First-principles data

LAK on r2SCAN geometries gives an In atom (bonded to 6 O; 3.55 Å from the defect) at interstitial H (charge -1; as H on metal; nearest metals Zn at 1.6 Å, In at 1.9 Å, Ga at 3.4 Å, Zn at 3.5 Å and Zn at 3.5 Å) in amorphous In-Ga-Zn-O (In:Ga:Zn = 2:1:2) (remark: such values missed their lab check, which had only other elements; a learned potential made the glass; usually not the lowest form at this charge) a quadrupole coupling C_Q of ¹¹⁵In of -293 MHz.
rev-vdW-DF2 on r2SCAN+rVV10 geometries gives a single Cd atom on free-standing graphene with a divacancy co-doped by N and O alternating over its 4 rim sites (remark: not checked against measurements) a barrier to pass through the sheet from where it lands of 1.33 eV.
optB88-vdW on rev-vdW-DF2 geometries gives an ordered monolayer of the phosphonic acid C2H7O3P (R-PO(OH)2 → RPO3H* + H*, R = ethyl, H* on a surface anion) on bare AlN(10-10) surface (remark: not checked against measurements; a small difference, which magnifies errors; at one density or more, protons moved, so the layer isn't quite the equation's product; at one density or more, the molecules pull a cation off the surface, and may etch it) a reaction energy per added molecule (on going from 3.24 to 4.32 per nm², negative if favourable) of -3.3 eV.
HSE06 hybrid DFT predicts that interstitial H near the a-Al2O3/a-Si3N4 interface (on the a-Si3N4 side, 2.3 Å from interface 2, bonds: 1 N at charge +1, 1 Al and 1 Si at charge -1) (remark: one site in one model; the H stays a proton, with its electrons on the stack's own atoms) has a net spin moment (charge state 0) of 1 μB, a length of the H atom's shortest bond, to N (charge state 0) of 1.052 Å, an intrinsic atomic orbital (IAO) charge of the H atom (charge state 0) of 0.26 e and a largest Hirshfeld spin of one atom, on Si (charge state 0) of 0.36 μB.
DD-RSH-CAM gives interstitial K in FeSi-type RuSi (P213) (remark: an unsure finite-size correction; the carriers may be the host's own; a lower state may be missing; the guest may have taken a host atom's site; spin-orbit coupling matters here, and is left out; this method missed its lab check) a transition level above valence band (+1/0) of 0.12 eV and a transition level below conduction band (+1/0) of 0.35 eV.
r2SCAN meta-GGA gives Au on Si's site next to interstitial Mn in diamond cubic Si (Fd-3m) (net spin 3 μB at charge +1 and 4 μB at charge 0) (remark: may be a broken-symmetry spin state; such barriers missed their lab check, and real ones can be far lower) a Marcus capture barrier (electron capture at charge +1) of 0.59 eV and a Marcus capture barrier (hole capture at charge 0) of 0.24 eV.
r2SCAN on r2SCAN+rVV10 geometries predicts that a free-standing (100) film of 6 cation layers cut from polar orthorhombic (Pca21) HfO2 (polar axis c, 1×2 cell, bare, doped with 1 Al for Hf and 1 F for O per 51 Å² cell, dopants in the outermost cation layer) (remark: the same calculation in r2SCAN+rVV10 missed its lab check; the doped film is only metastable with the dopants in the middle; includes a rearrangement of a face with the dopants in the middle) has a segregation energy from the film's middle (negative if favorable) of -1.419 eV per Al.
r2SCAN+rVV10 gives a shorted capacitor of polar (Pca21) ZrO2 (111) between Ru(0001) electrodes (6 cation planes thick, hcp Ru strained to fit the film, abrupt single-domain model, polarization counted from cubic fluorite, with 1/2 O added and 1/2 H added for each outermost cation at its top interface) (remark: not checked against measurements) a difference between the polarities in the two interfaces' mean electron barrier (polarized up minus down) of 0.07 eV, an energy difference between the polarities (polarized up minus down) of -0.49 J/m² and a voltage on the top electrode that makes both polarities equally stable (to first order) of 0.67 V.
LDA on r2SCAN+rVV10 geometries predicts that a ferroelectric Pca2_1 ZrO2(001) film sandwiched between B-terminated TiB2(0001) electrodes under short-circuit conditions (8 cation layers thick, AlB2-type TiB2 strained to match the film, abrupt interfaces, single domain, polarization referenced to cubic fluorite) (remark: not checked against measurements) has an out-of-plane electric field in the film (negative if it opposes the polarization) of 3.5 MV/cm.
r2SCAN meta-GGA gives rock salt-type GaN:Ca,Sn (4.17% Ca, 4.17% Sn, relative to all cations) (cell and ions relaxed to zero stress, single Ga44Ca2Sn2N48 SQS cell) (remark: not checked against measurements) a lattice constant a of 4.267 Å.
HSE06 hybrid DFT gives gallium on the antimony site (GaSb) in GaSb (lowest-energy structure taken separately for each charge) (remark: not checked against measurements) a transition level above the valence band top at a hydrostatic volume change of -1.5% (-1/-2) of 0.201 eV, a transition level above the valence band top at a hydrostatic volume change of +1.5% (-1/-2) of 0.196 eV, a transition level above the valence band top at -2% biaxial strain in the (001) plane in the most favourable orientation (-1/-2) of 0.185 eV, a transition level above the valence band top at +2% biaxial strain in the (001) plane in the most favourable orientation (-1/-2) of 0.112 eV, a transition level above the valence band top at -1% strain under uniaxial stress along [110] in the most favourable orientation (-1/-2) of 0.181 eV and a transition level above the valence band top at +1% strain under uniaxial stress along [110] in the most favourable orientation (-1/-2) of 0.183 eV.
r2SCAN meta-GGA predicts that R3m-structured InGaZnO4 with 4.9×10²⁰ Si atoms per cubic centimeter in place of 4% of its Ga atoms (periodically doped crystal, Ga and Zn segregated by layer, neutral dopants, cell held at the pristine r2SCAN size and shape, no spin-orbit interaction) (remark: not checked against measurements) has a number of free electrons per dopant of 1.
PBE0-D3(BJ)/SMD//B3LYP-D4 gives the aqueous cleavage of the Si-O bond of Si(OH)3-OPO(OH)2 (a cluster model of phosphosilicate glass) by F⁻ with NH4⁺ (explicit solvation by 3 extra waters, 1 molar etchant in preassociated form, associative channel) (remark: this method missed its lab check; the change with temperature is unreliable) a log10 of the Eyring rate per bond in s⁻¹ (80 °C, 1 mol/L of preassociated etchant) of 6.6.
DFT-LDA predicts that tetragonal (P42/nmc) Hf0.75Zr0.25O2 with Sc on 12.5% of the cation sites and compensating vacancies on 3.12% of the O sites (stress-free, one quasi-random Hf21Zr7Sc4O62 cell) (remark: the same calculation in r2SCAN+rVV10 missed its lab check) has a mean static permittivity (at fixed strain) of 38.7, a lowest principal static permittivity (at fixed strain) of 22.2, a middle principal static permittivity (at fixed strain) of 40.7 and a highest principal static permittivity (at fixed strain) of 53.2.
PBEsol on HSE06 geometries gives La on Hf's site next to a vacancy of O in HfSiO4 (I41/amd) (charge 0, spin 1/2, about Cs symmetry, nucleus: O with 1 Si at 1.64 Å and 2 Hf at 2.11 to 2.32 Å, 3.29 Å from the atom with the most spin, mean of 2 alike) (remark: this charge is never the stable one; the sign means little, as η is near 1) a quadrupole coupling eQVzz/h of ¹⁷O of -2.75 MHz.
r2SCAN+rVV10 gives the reaction Al-O + NH3 → Al-NH2 + H-O of one molecule with one Al-O bond in Al3O3N in the amorphous state (at one 1.77 Å bond picked as typical, with the attacked Al bonded to 3 O and 1 N, and the leaving O to 3 Al at angles of 112° and 114° to the bond, at the transition state) (remark: a learned potential made the glass; other bonds change too; the attacked bond doesn't fully break; a higher saddle may lie on the way) a Bader charge of the attacked Al of 2.48 e, a Bader charge of the leaving O of -1.49 e, a Bader charge of the molecule's N of -1.69 e and a Bader charge of the transferred H of 0.56 e.
r2SCAN-D4//ωB97X-D3(BJ) gives the exchange reaction SiH2(OCH3)2(g) + AlH3(g) → SiH3OCH3(g) + AlH2(CH3O)(g) (remark: not checked against measurements) a reaction enthalpy at 298 K of -27.3 kJ/mol.
RPBE//rev-vdW-DF2 predicts that HN(CH3)2(ads) → N(CH3)2(ads) + H(ads) on Al/Cu-terminated θ-CuAl2(101) has an activation barrier from the adsorbed reactant of 1.12 eV and an energy of the transition state relative to the gas-phase reactant of 0.66 eV.
harmonic transition-state theory on r2SCAN+rVV10//rev-vdW-DF2 predicts that the SiH3Cl* → SiH3* + Cl* elementary reaction on Si-terminated IrSi ((011) facet, axes b < a < c) with an Ir precoverage of 19.1 per nm² (lateral cell area: 1.57 nm²) (remark: the same calculation in rev-vdW-DF2 missed its lab check on clean surfaces' barriers; it may split as it lands; the path may rise further; only an estimate, as no saddle converged; may be too fast, as any rise to the separated fragments isn't counted; a reactant or product has no intact minimum; further bonds break past the saddle) has a log10 of the forward rate constant in s⁻¹ (200 °C) of 9.8, a log10 of the forward rate constant in s⁻¹ (300 °C) of 10.1 and a log10 of the forward rate constant in s⁻¹ (400 °C) of 10.3.
r2SCAN meta-GGA gives a single Ge vacancy in the near-interface region of Al2O3 on (001)-oriented Ge (4-fold Ge-coordinated site in Ge, 3.3 Å away from interface 1, where the upper Ge(001) face meets Al2O3) (remark: one site in one model; not converged with the cell's size; the same calculation in HSE06 missed its lab check) an effective correlation energy U (charge -3) of 0.25 eV.
G0W0@ωB97X-D3(BJ)//ωB97X-D3(BJ) predicts that gaseous Hf(NMe2)2(OH)2 (name: bis(dimethylamido)dihydroxohafnium) (remark: not checked against measurements) has a binding energy of occupied level 13 (counted from the highest, with levels of like energy grouped) of 16.2 eV, a binding energy of occupied level 14 (counted from the highest, with levels of like energy grouped) of 16.7 eV, a binding energy of occupied level 15 (counted from the highest, with levels of like energy grouped) of 19.6 eV, a binding energy of occupied level 16 (counted from the highest, with levels of like energy grouped) of 22.6 eV, a binding energy of occupied level 17 (counted from the highest, with levels of like energy grouped) of 26.8 eV and a binding energy of occupied level 18 (counted from the highest, with levels of like energy grouped) of 29.7 eV.
HSE06 ΔSCF on r2SCAN+rVV10 geometries gives a Mo atom (in ClMoO2; bonded to 2 O and Cl, and to O of the surface) of reacted MoO2Cl2 (split into ClHMoO3 (with OH from the slab, with no bond to the surface) and Cl (on Zn)) on hydroxylated hexagonal (wurtzite) ZnO(10-10) with terminal OH at 3.0, bridging OH at 3.0 and H2O at 3.0 per nm² (surface concentration Γ = 0.75 nm⁻²) (remark: not checked against measurements; other products may be lower; less sure, as electrons probably drifted into a level that the hole pulls down; less sure for a transition metal in a compound) a core-level Mo 3d5/2 binding-energy shift (relative to Mo bonded to 2 O and 2 Cl in gaseous MoO2Cl2) of -2.10 eV.
B3LYP-D4/C-PCM gives the third intermediate of the wet etch of Si₃N₄ by aqueous H3PO4, for cleavage of the Si-N bond of the cluster Si(NH2)3-NH2 (4 further explicit waters, etchant at 1 mol/L, associative path; at this point: adduct) a Si-N distance (bond to the leaving group) of 1.857 Å, a Si-O distance (new bond) of 1.637 Å and an angle between the new bond and the bond to the leaving group of 112 degrees.
HSE06 ΔSCF predicts that a Ga atom (bonded to 4 O at 1.85 to 1.93 Å; 2.3 Å from the defect's centre; 1.1 Å into the amorphous InGa3Zn2O8 from the interface) at an O vacancy with added 2 H (charge +4; 0.4 Å into the amorphous Al2O3 from the interface) in a stack of non-crystalline Al2O3 layer over a non-crystalline InGa3Zn2O8 underlayer (remark: atoms' shifts narrowly missed their lab check; one small model of the interface; includes a wider rearrangement of the stack; an unsure alignment; the passivant doesn't stay bonded at the defect) has a core-level Ga 2p binding-energy shift (relative to the same atom without the defect) of 0.69 eV.
rev-vdW-DF2 gives the band of the O-H stretch of OH bonded to Si (one mode per cell) at the reacting site before the step Ga-O-H* + HfCl4 → Ga-O-HfCl3* + HCl (earlier: GaMe3 binds at O-H and loses Me as CH4, then H2O replaces the grafted group's Me with OH, releasing CH4 (twice)) on hydroxylated α-cristobalite SiO2(101) (single silanols, 4.9 OH/nm²) (A_cell = 1.6 nm²) (remark: such values missed their lab check in r2SCAN+rVV10) a harmonic wavenumber of 3646 cm-1.
RPBE//rev-vdW-DF2 predicts that the elementary step AlHI2* → AlI2* + H* on the Al/Cu-terminated η2-CuAl(001) surface, with cell axes ordered b < c < a (remark: this method puts whole depositions too far uphill) has a reaction energy (each species adsorbed separately) of 0.23 eV.
G0W0@ωB97X-D3(BJ)//ωB97X-D3(BJ) gives gaseous Ti(OH)3 (name: trihydroxotitanium) (remark: not checked against measurements) a binding energy of occupied level 7 (counted from the highest, with levels of like energy grouped) of 30.0 eV.
DD-r2SCAN predicts that magnesium incorporated on the germanium sublattice (MgGe) in hexagonal GeO2 (total spin moment of 0 μB in the 0 charge state and 1 μB in the -1 charge state, with a metastable structure in the 0 charge state) (remark: it has rearranged away from the named sites) has a mass-weighted displacement ΔQ between the charge states (0/-1) of 12.29 amu^½ Å and a largest displacement of an atom between the charge states (0/-1) of 0.91 Å.
r2SCAN meta-GGA predicts that an O atom (bonded to 3 In and 1 Zn; 3.87 Å from the defect) at an O vacancy (charge 0; the missing O was bonded to 4 In; nearest metals In at 1.9 Å, In at 2.3 Å, In at 2.6 Å, In at 2.6 Å and In at 2.8 Å) in amorphous In-Ga-Zn-O (In:Ga:Zn = 3:1:1) (remark: such values missed their lab check; a learned potential made the glass; it may ionize in a larger cell) has a quadrupole coupling C_Q of ¹⁷O of 3.60 MHz and a field-gradient asymmetry η of 0.60.
r2SCAN+rVV10 predicts that one lead atom adsorbed on the bare (001) face of β-phase Mo2N (remark: this method missed its lab check on barriers; the slab's magnetism may be an artefact) has a hopping diffusion barrier in the easiest direction of 0.885 eV.
r2SCAN on HSE06 geometries predicts that the tantalum–magnesium complex (TaHf–MgHf) in HfZrO4 (Pc, no. 7) (polar orthorhombic phase, Hf and Zr in alternate (001) planes, charge -2, spin 1/2, about C1 symmetry, nucleus: Zr with 7 O at 2.04 to 2.27 Å, 3.41 Å from the atom with the most spin) (remark: hardly checked against measurements for such a metal; the isotropic part lacks core polarization; in a test radical the isotropic part was over 25% off the all-electron value) has an axial ⁹¹Zr hyperfine coupling b (A∥ = a + 2b) of -0.74 MHz.
PBEsol ΔSCF on r2SCAN+rVV10 geometries gives an O atom (bonded to N, and to Hf of the surface) of intact adsorbed N2O on amorphous HfO2 with a surface fluorine density of 6.7 nm⁻² (surface concentration Γ = 0.84 nm⁻²) (remark: not checked against measurements; one small patch, and a learned potential made the glass; the surface is metastable, as it has a lower form) a core-level O 1s binding-energy shift (relative to O bonded to N in gaseous N2O) of -0.16 eV.